Compound & Symmetry & System & Theory & ΔE_f [eV atom⁻¹] & lab value \\
\hline
tetragonal Zr₂CuAl₅ & I4/mmm & - & DFT-PBE & -0.48 & - \\
monoclinic Sr₃Fe₃W₂O₁₂ & C2 & - & r2SCAN+U & -2.42 & - \\
tetragonal Sr₂MnTiO₆ & P4/mmm & - & r2SCAN+U & -2.99 & - \\
pyrite-type lead(IV) oxide & - & - & DFT-PBE & -0.74 & PbO2 (P42/mnm): formation enthalpy -274 kJ/mol (298 K) \\
Mn2InO4 & Imma & - & r2SCAN+rVV10 & -1.96 & - \\
monoclinic KVO₃ (potassium metavanadate) & C2/c & - & DFT-r2SCAN & -2.42 & KVO3 (orthorhombic, Pbcm): formation enthalpy -1170 kJ/mol, or -2.425 eV/atom \\
ClOF3 & P212121 & - & r2SCAN+rVV10 & -0.59 & - \\
orthorhombic NiBrCl & Pmn2₁ & - & DFT-r2SCAN & -0.80 & - \\
tetragonal RhPdAg₂Cd₄ & P4/mmm & - & r2SCAN+rVV10 & -0.20 & - \\
tetragonal TiNi₄As₂ & P4₂/mnm & - & DFT-r2SCAN & -0.43 & - \\
TlYZrS6 & Imm2 & - & r2SCAN+rVV10 & -1.39 & - \\
cubic GdMgAu₂ & Fm3̄m & - & DFT-PBE & -0.76 & - \\
FeTi2O5 & Cmcm & - & r2SCAN+U & -2.86 & - \\
cubic Cs₂CuAcCl₆ & Fm3̄m & - & r2SCAN+rVV10 & -2.19 & - \\
monoclinic NaCuMn₂O₆ & Cm & - & r2SCAN+rVV10 & -1.73 & - \\
tetragonal NpGeO₄ & I4₁/amd & - & DFT-PBE & -2.29 & - \\
cubic Ra₂NiIrO₆ & Fm3̄m & - & DFT-r2SCAN & -1.81 & - \\
α-gallium germanium telluride & - & - & r2SCAN+rVV10 & -0.28 & - \\
NbSCl3 & C2/c & - & r2SCAN+rVV10 & -1.43 & - \\
cubic K₂NaSb & Fm3̄m & - & r2SCAN+rVV10 & -0.43 & - \\
Cr2F5 & Imma & - & r2SCAN+U & -2.85 & - \\
monoclinic CuFeO(AsO₄) & C2/c & - & r2SCANh & -1.34 & - \\
monoclinic LiNbN₂ & P2/c & - & r2SCAN+rVV10 & -1.15 & - \\
tetragonal Ti₄MoAl₅ & P4/m & - & DFT-r2SCAN & -0.41 & - \\
ScUHf2N4 & R3m & - & DFT-r2SCAN & -1.91 & - \\
hexagonal KCuSe & P6₃/mmc & - & r2SCAN+rVV10 & -0.80 & - \\
tetragonal RbOCN (rubidium cyanate) & P4mm & - & DFT-r2SCAN & -1.06 & - \\
rhombohedral V₂Re₃Ru₂Al₃ & R3̄m & no spin & DFT-r2SCAN & -0.40 & - \\
Bi2MnSe4 & C2/m & - & r2SCAN+rVV10 & -0.58 & - \\
orthorhombic KMoSe₂ & Cmmm & - & DFT-r2SCAN & -0.77 & - \\
tetragonal MoGaSb & P4/nmm & - & DFT-r2SCAN & -0.15 & - \\
orthorhombic Sc₂Co₂Ga & Immm & - & DFT-r2SCAN & -0.40 & - \\